DFT results

With HISS, we obtain for the Fe-Au-Ni compound Fe2AuNi4 (Imm2, orthorhombic) a calculated band gap Eg of 0.00 eV.

With DFT-HSE06, we obtain for Cr2WCo5 (Cmmm) (remark: doubtful: the cell isn't fully relaxed) a calculated band gap Eg of 0.00 eV.